First-principles data

At the ωB97M-V/SMD//B3LYP-D4 level, Ge-H hydrolysis of GeH(GeH3)2-H by H2O (Ge cluster model, aqueous) (in neat water with 6 additional explicit waters, direct route without adduct formation) (remark: this method missed its lab check) shows a ΔGRC relative to isolated reactants (T = 25 °C) of 19.7 kJ/mol, a Gibbs energy of the activated complex minus that of the isolated reactants at 25 °C (Ge–O formation and Ge–H rupture with transfer of hydrogen) of 192.5 kJ/mol and a Gibbs energy ΔG of the post-reactive complex relative to the reactants at infinite separation (25 °C) of 21.4 kJ/mol.
At the ωB97M-V/C-PCM//B3LYP-D4 level, Si–O bond cleavage in Si(OH)2F-OSiH3 (SiO2 cluster model) by two HF molecules in aqueous solution (with 3 extra water molecules treated explicitly, 1 mol L⁻¹ preassembled etchant, via an associative pathway) (remark: this method missed its lab check) shows a ΔGRC relative to isolated reactants (T = 25 °C) of 22.9 kJ/mol, a free energy of TS1 with respect to the isolated reactants at 25 °C (Si–F formation with 4 H transfers) of 56.5 kJ/mol, a G(first intermediate, adduct) − G(separated reactants) at 25 °C of 20.2 kJ/mol, a Gibbs free energy of TS2 (2 H transfers) relative to the separated reactants at 25 °C of 30.0 kJ/mol, a ΔG(IM2) relative to isolated reactants (adduct, T = 25 °C) of 27.2 kJ/mol and a ΔG‡ for Si-O cleavage with H transfer via TS3 measured from the separated reactants at 25 °C of 52.6 kJ/mol.
According to r2SCAN-D4/SMD//B3LYP-D4, aqueous-phase Si–N bond breaking by H3PO4 in silicon nitride modeled by the SiF3-NH2 cluster (microsolvated by 3 extra waters, 1 mol/L etchant, associative route) (remark: this method missed its lab check) has a ΔGRC relative to isolated reactants (T = 25 °C) of 23.4 kJ/mol, a G(first intermediate, adduct) − G(separated reactants) at 25 °C of 9.5 kJ/mol, a ΔG(IM2) relative to isolated reactants (adduct, T = 25 °C) of -43.9 kJ/mol, a TS3 free energy referenced to the free reactants (Si-O bond making, 25 °C) of -15.7 kJ/mol, a ΔG(INT3, adduct) vs. separated reactants at 25 °C of -64.5 kJ/mol and a Gibbs energy of the fourth transition state relative to the separated reactants (Si-N breaks and 4 H transfers, 25 °C) of 1.2 kJ/mol.
According to DLPNO-CCSD(T)/CBS//B3LYP-D4 plus ωB97M-V/SMD solvation, Si–O bond cleavage in Si(OSiH3)(OH)2-OSiH3 (a cluster model of SiO2) by H2O2 in aqueous solution with the reagent's O–O bond left intact (microsolvated by 3 extra waters, 1 mol/L etchant, associative route) (remark: this method missed its lab check) has a ΔGRC relative to isolated reactants (T = 25 °C) of 25.0 kJ/mol, a Gibbs free energy of the first transition state (Si-O bond formation and H transfer) relative to the separated reactants at 25 °C of 84.7 kJ/mol, a G(first intermediate, adduct) − G(separated reactants) at 25 °C of 81.4 kJ/mol, a relative free energy of the second transition structure (H transfer) at 25 °C, with the sum of the isolated reactants set to zero of 92.3 kJ/mol, a ΔG(IM2) relative to isolated reactants (adduct, T = 25 °C) of 86.5 kJ/mol and a ΔG(TS3, Si–O cleavage) vs. separated reactants at 25 °C of 90.6 kJ/mol.
According to ωB97M-V/C-PCM//B3LYP-D4, OH⁻ attack on a Si(OSiH3)F2-OSiH3 cluster representing SiO2 with Si–O bond rupture in aqueous medium (microsolvated by 3 extra waters, 1 mol/L etchant, associative route) (remark: this method missed its lab check) has a ΔGRC relative to isolated reactants (T = 25 °C) of 32.1 kJ/mol, a Gibbs free energy of the first transition state (Si-O bond formation and H transfer) relative to the separated reactants at 25 °C of 35.4 kJ/mol, a Gibbs free energy of the intermediate (adduct) relative to the separated reactants at 25 °C of -56.2 kJ/mol, a ΔG‡(TS2) with respect to the separated reactants for Si–O bond scission at 25 °C of 7.0 kJ/mol and a Gibbs energy ΔG of the post-reactive complex relative to the reactants at infinite separation (25 °C) of -47.4 kJ/mol.
At the LC-ωPBE-D3(BJ)/SMD//B3LYP-D4 level, the aqueous oxidation of the Ge-Si bond of Ge(SiH3)2F-SiH3 (a cluster model of SiGe) by H2O2 (3 further explicit waters, etchant at 1 mol/L, multistep oxidation) (remark: this method missed its lab check) shows a ΔGRC relative to isolated reactants (T = 25 °C) of 25.3 kJ/mol, a free energy of TS1 with respect to the isolated reactants at 25 °C (Si–O formation with 2 H transfers) of 91.0 kJ/mol, a relative Gibbs energy of the intermediate (bond unbroken, 25 °C, separated reactants = 0) of 91.3 kJ/mol, a Gibbs energy of the second transition state relative to the separated reactants (Ge-O forms, Ge-Si breaks, O-O breaks and 2 H transfers, 25 °C) of 122.5 kJ/mol and a Gibbs energy ΔG of the post-reactive complex relative to the reactants at infinite separation (25 °C) of -414.2 kJ/mol.
At the DLPNO-CCSD(T)/CBS//B3LYP-D4 plus ωB97M-V/SMD solvation level, water attack on cluster-modeled SiO2 (SiF3-OSiH3) with Si-O bond rupture in aqueous solution (associative mechanism, in pure water, 3 extra water molecules treated explicitly) (remark: this method missed its lab check) shows a ΔGRC relative to isolated reactants (T = 25 °C) of 24.2 kJ/mol, a ΔG_TS1 relative to the sum of the isolated reactants (Si–O bond making, T = 25 °C) of 35.7 kJ/mol, a G(first intermediate, adduct) − G(separated reactants) at 25 °C of 20.6 kJ/mol, a ΔG(IM2) relative to isolated reactants (adduct, T = 25 °C) of 21.5 kJ/mol, a ΔG‡ for Si-O cleavage with H transfer via TS3 measured from the separated reactants at 25 °C of 35.7 kJ/mol and a Gibbs energy ΔG of the post-reactive complex relative to the reactants at infinite separation (25 °C) of 31.3 kJ/mol.
At the ωB97M-V/C-PCM//B3LYP-D4 level, the aqueous cleavage of the Si-O bond of Si(CH3)(OH)2-OSi(OH)3 (a cluster model of a low-k organosilicate) by H3PO4 (3 further explicit waters, etchant at 1 mol/L, associative path) (remark: this method missed its lab check) shows a ΔGRC relative to isolated reactants (T = 25 °C) of 22.5 kJ/mol, a Gibbs free energy of the intermediate (adduct) relative to the separated reactants at 25 °C of 75.6 kJ/mol, a free-energy change from the separated reactants to the second transition state (Si–O bond scission accompanied by hydrogen transfer) at 25 °C of 89.0 kJ/mol and a Gibbs energy ΔG of the post-reactive complex relative to the reactants at infinite separation (25 °C) of 15.4 kJ/mol.
At the r2SCAN-D4/SMD//B3LYP-D4 level, the aqueous-phase reaction of H2O with Ge(GeH3)(OH)2-GeH3 (Ge cluster model) that breaks the Ge-Ge bond (associative mechanism, in pure water, 3 extra water molecules treated explicitly) (remark: this method missed its lab check) shows a ΔGRC relative to isolated reactants (T = 25 °C) of 3.0 kJ/mol, a G(first intermediate, adduct) − G(separated reactants) at 25 °C of 87.3 kJ/mol, a relative Gibbs energy of TS2 (Ge-Ge cleavage, 25 °C, separated reactants = 0) of 122.1 kJ/mol, a ΔG(separated reactants → Int2) at 25 °C, with the bond cleaved and a new substituent on the central atom of 115.0 kJ/mol and a Gibbs energy ΔG of the post-reactive complex relative to the reactants at infinite separation (25 °C) of 4.0 kJ/mol.
According to LC-ωPBE-D3(BJ)/SMD//B3LYP-D4, water attack on cluster-modeled SiO2 (Si(OH)3-OSiH3) with Si-O bond rupture in aqueous solution (associative mechanism, in pure water, 6 extra water molecules treated explicitly) (remark: this method missed its lab check) has a ΔGRC relative to isolated reactants (T = 25 °C) of 12.2 kJ/mol, a G(first intermediate, adduct) − G(separated reactants) at 25 °C of 77.3 kJ/mol, a ΔG(IM2) relative to isolated reactants (adduct, T = 25 °C) of 72.9 kJ/mol and a Gibbs energy ΔG of the post-reactive complex relative to the reactants at infinite separation (25 °C) of 23.1 kJ/mol.
At the r2SCAN-D4/SMD//B3LYP-D4 level, the aqueous cleavage of the In-N bond of In(OH)2(H2O)-NH2 (a cluster model of InN) by HBr (3 further explicit waters, etchant at 1 mol/L, its parts already together, a path on which the metal first binds the new group) (remark: this method missed its lab check; includes the metal's uptake of water; the metal may hold too few waters) shows a ΔGRC relative to isolated reactants (T = 25 °C) of -51.2 kJ/mol, a ΔG_TS1 relative to the sum of the isolated reactants (In–Br bond making, T = 25 °C) of -46.8 kJ/mol, a Gibbs free energy of the intermediate (bond intact, new non-water ligand on the metal) relative to the separated reactants at 25 °C of -71.5 kJ/mol, a ΔG‡(TS2) with respect to the separated reactants for In–N bond scission at 25 °C of -32.7 kJ/mol and a Gibbs energy ΔG of the post-reactive complex relative to the reactants at infinite separation (25 °C) of -56.8 kJ/mol.
According to ωB97M-V/SMD//B3LYP-D4, Si–O bond cleavage in Si(OSiH3)(OH)2-OSiH3 (SiO2 cluster model) by OH⁻ and N(CH3)4⁺ in aqueous solution (with 3 extra water molecules treated explicitly, 1 mol L⁻¹ preassembled etchant, via an associative pathway) (remark: this method missed its lab check) has a ΔGRC relative to isolated reactants (T = 25 °C) of -27.2 kJ/mol, a Gibbs free energy of the first transition state (Si-O bond formation and H transfer) relative to the separated reactants at 25 °C of 30.3 kJ/mol, a Gibbs free energy of the intermediate (adduct) relative to the separated reactants at 25 °C of -4.4 kJ/mol, a ΔG‡(TS2) with respect to the separated reactants for Si–O bond scission at 25 °C of 20.3 kJ/mol and a Gibbs energy ΔG of the post-reactive complex relative to the reactants at infinite separation (25 °C) of -20.5 kJ/mol.
At the PBE0-D3(BJ)/SMD//B3LYP-D4 level, the aqueous cleavage of the Si-Ge bond of SiH2(GeH3)-GeH3 (a cluster model of SiGe) by HF2⁻ with NH4⁺ (3 further explicit waters, etchant at 1 mol/L, its parts already together, associative path) (remark: this method missed its lab check) shows a ΔGRC relative to isolated reactants (T = 25 °C) of 25.2 kJ/mol, a free energy of TS1 with respect to the isolated reactants at 25 °C (Si–F formation with 2 H transfers) of 76.2 kJ/mol, a G(first intermediate, adduct) − G(separated reactants) at 25 °C of 61.7 kJ/mol, a ΔG(separated reactants → Int2) at 25 °C, with the bond cleaved and a new substituent on the central atom of 87.3 kJ/mol, a relative free energy ΔG of the bond-cleaved intermediate Int3 bearing a new group on the centre at 25 °C (separated reactants taken as zero) of 87.5 kJ/mol and a Gibbs energy ΔG of the post-reactive complex relative to the reactants at infinite separation (25 °C) of -26.6 kJ/mol.
According to ωB97M-V/C-PCM//B3LYP-D4, the aqueous cleavage of the Si-Si bond of Si(OSiH3)2(SiH3)-SiH3 (a cluster model of silicon under its native oxide) by HF (microsolvated by 3 extra waters, 1 mol/L etchant, associative route) (remark: this method missed its lab check) has a ΔGRC relative to isolated reactants (T = 25 °C) of 39.7 kJ/mol, a free energy of TS1 with respect to the isolated reactants at 25 °C (Si–F formation with 2 H transfers) of 65.8 kJ/mol, a Gibbs free energy of the intermediate (adduct) relative to the separated reactants at 25 °C of 61.3 kJ/mol, a G_rel of TS2 (Si–Si scission + 2 H transfers, 25 °C, zero at isolated reactants) of 94.5 kJ/mol and a Gibbs energy ΔG of the post-reactive complex relative to the reactants at infinite separation (25 °C) of -100.0 kJ/mol.
According to LC-ωPBE-D3(BJ)/SMD//B3LYP-D4, H3O⁺-assisted Si–O bond cleavage by HF in the low-k organosilicate cluster model Si(CH3)(OH)2-OSiH3 in aqueous solution (with 3 extra water molecules treated explicitly, 1 mol L⁻¹ preassembled etchant, via an associative pathway) (remark: this method missed its lab check) has a ΔGRC relative to isolated reactants (T = 25 °C) of 27.7 kJ/mol, a free energy of TS1 with respect to the isolated reactants at 25 °C (Si–F formation with 3 H transfers) of 65.9 kJ/mol, a G(first intermediate, adduct) − G(separated reactants) at 25 °C of 29.4 kJ/mol, a relative free energy of the second transition structure (H transfer) at 25 °C, with the sum of the isolated reactants set to zero of 51.2 kJ/mol, a ΔG(IM2) relative to isolated reactants (adduct, T = 25 °C) of 52.0 kJ/mol and a Gibbs energy ΔG of the post-reactive complex relative to the reactants at infinite separation (25 °C) of 11.0 kJ/mol.
At the ωB97M-V/SMD//B3LYP-D4 level, Si–O bond cleavage in the silicon cluster model Si(SiH3)3-OH by HF in aqueous solution (microsolvated by 3 extra waters, 1 mol/L etchant, associative route) (remark: this method missed its lab check) shows a ΔGRC relative to isolated reactants (T = 25 °C) of 20.2 kJ/mol, a free energy of TS1 with respect to the isolated reactants at 25 °C (Si–F formation with 2 H transfers) of 69.1 kJ/mol, a Gibbs free energy of the intermediate (adduct) relative to the separated reactants at 25 °C of 65.1 kJ/mol and a Gibbs energy ΔG of the post-reactive complex relative to the reactants at infinite separation (25 °C) of 5.9 kJ/mol.